DFT results

gas-phase dissociative electron attachment e⁻ + Ru(allyl)I(CO)2 → Ru(allyl)(CO)2⁻ + I by ωB97M-V//ωB97X-D3(BJ) (remark: not checked against measurements) -> 0 K thermochemical threshold energy 0.51 eV
gas-phase TiF<sub>2</sub>⁺ production via e⁻ + TiF<sub>2</sub>(NH<sub>2</sub>) → TiF<sub>2</sub>⁺ + NH<sub>2</sub> + 2e⁻ by ωB97M-V//ωB97X-D3(BJ) (remark: not checked against measurements) -> 0 K thermochemical threshold energy 11.91 eV
Si(100)-(2×1), with one H on each dimer atom, F atom (bonded to Si of the surface; one of 2 alike) of reacted SF6 (split into F4S (with no bond to the surface) and 2 × F (on Si)), coverage 0.85 per nm² by PBEsol ΔSCF on r²SCAN+rVV10 geometries (remark: not checked against measurements; other products may be lower) -> F 1s binding energy minus that of F bonded to S in gaseous SF<sub>6</sub> -4.14 eV
isolated neutral Sr–Ta diatomic system, vs. E<sub>cm</sub>, classical scattering on the repulsive part of V(r), lowest state found by scalar-relativistic PBE0 (remark: not checked against measurements) -> momentum-transport cross section for collisions at 100 eV 5.07 Å², momentum-transport cross section for collisions at 300 eV 3.25 Å², momentum-transport cross section for collisions at 1000 eV 1.83 Å², momentum-transport cross section for collisions at 3000 eV 1.01 Å²
the reactant complex of the gas-phase reaction MoO2Br2 + B(OH)(OSiH3)2 → MoO2(OB(OSiH3)2)Br + HBr, singlet; second reactant: a molecular model of boron's hydroxyl; surface modeled: silica by PBE0-D3(BJ)//ωB97X-D3(BJ) (remark: not checked against measurements) -> relative enthalpy ΔH at 298 K (isolated reactants taken as zero) -26.1 kJ mol⁻¹
a-InGaZnO (In:Ga:Zn = 1:4:1), Ga atom (neighbours O at 1.82, 1.84 and 1.86 Å; nearest metal Ga at 2.94 Å; 1.88 Å from the defect) with the most spin in its sphere at an O vacancy (charge +1; the missing O was bonded to 1 In and 1 Ga; nearest metals Ga at 1.9 Å, In at 1.9 Å, Ga at 2.7 Å, Zn at 3.0 Å and Ga at 3.6 Å) by HSE06 on r²SCAN geometries (remark: not checked against measurements; a learned potential made the glass; this method's Ga and In couplings were 30 to 70% too small in two measured radicals; the isotropic part lacks core polarization; this form is never the stable one in HSE06) -> ⁶⁹Ga isotropic hyperfine coupling constant 1267 MHz, ⁶⁹Ga hyperfine tensor eigenvalue closest to zero 1204 MHz, principal ⁶⁹Ga hyperfine coupling constant of intermediate magnitude 1206 MHz, largest-magnitude ⁶⁹Ga A-tensor principal component 1392 MHz
a-InGaZnO (In:Ga:Zn = 1:1:2), nearest metal to an H on metal at interstitial H (charge -1) by LAK on r²SCAN geometries (remark: such values missed their lab check; a learned potential made the glass; some sites include a lasting rearrangement of the glass; most sites probably have a lower form) -> site-averaged magnitude of the ⁷¹Ga NMR quadrupolar coupling C_Q (5 such Ga sites) 17.0 MHz, smallest magnitude of the ⁷¹Ga quadrupole coupling constant C_Q over 5 sites where the metal is Ga 16.0 MHz, magnitude of the strongest ⁷¹Ga NMR quadrupolar coupling C_Q among 5 such Ga sites 19.6 MHz, site-to-site variation (1σ) in the magnitude of the ⁷¹Ga nuclear quadrupole coupling constant C_Q among 5 gallium sites 1.5 MHz
0.5 ML O(3-fold hollow)/Mo(110)-(2×1), B atom (bonded to 4 H and B; 2.5 Å above the adsorbate-free surface's top heavy atom) of intact adsorbed B2H6, surface coverage 0.89 nm⁻² by RPBE ΔSCF on r²SCAN+rVV10 geometries (remark: its lab check passed, but had no case like this; at best metastable, as a reacted form is lower) -> B 1s core-electron binding energy (CEBE) from E<sub>F</sub> on a scale anchored to one measured line 190.12 eV
exchange reaction SiH(CH<sub>3</sub>)<sub>3</sub>(g) + Zn(C<sub>2</sub>H<sub>5</sub>)<sub>2</sub>(g) → Si(CH<sub>2</sub>CH<sub>3</sub>)(CH<sub>3</sub>)<sub>3</sub>(g) + ZnH(C<sub>2</sub>H<sub>5</sub>)(g) by transition-state theory with Eckart tunneling on r²SCAN-D4//ωB97X-D3(BJ) (remark: not checked against measurements) -> decadic logarithm of the reaction rate constant in cm³ per molecule per second at 100 °C in the high-pressure limit -33.8, decadic logarithm of the reaction rate constant in cm³ per molecule per second at 200 °C in the high-pressure limit -30.0, decadic logarithm of the reaction rate constant in cm³ per molecule per second at 300 °C in the high-pressure limit -27.4, decadic logarithm of the reaction rate constant in cm³ per molecule per second at 400 °C in the high-pressure limit -25.6
4H-SiC/SiO<sub>2</sub> heterostructure formed on the polar faces (model no. 3), Si atom (bonded to 3 C at 1.89 to 1.91 Å; 0.0 Å from the defect's centre; 0.7 Å into the 4H-SiC from the interface at the Si face (0001) of 4H-SiC) at a Si dangling bond (backed by three C) (charge 0; spin moment 1 μB; 0.7 Å into the 4H-SiC from the interface at the Si face (0001) of 4H-SiC) in a stack by HSE06 ΔSCF (remark: atoms' shifts narrowly missed their lab check; one small model of the interface; the mean of any spin-split line; the frozen core made Si's shifts 12% too large in test molecules) -> ΔE<sub>B</sub>(Si 2p) relative to the mean E<sub>B</sub> inside the 4H-SiC without the defect -0.19 eV
amorphous Al2O3 with 7.2 OH per nm², WF6 adsorbed, 1.11 nm² cell, gas at 10 Pa by transition-state theory on r²SCAN+rVV10 (remark: not checked against measurements; includes a surface proton's move; one patch of a glass that a learned potential made; the slab has a lower form) -> lg θ<sub>eq</sub> for molecular adsorption at 250 °C, with no reactions considered 0.0
Σ57 (445)[1-10] symmetric tilt grain boundary in CsCl-type RuAl by RPBE (remark: not checked against measurements) -> work of separation 3.53 J m⁻²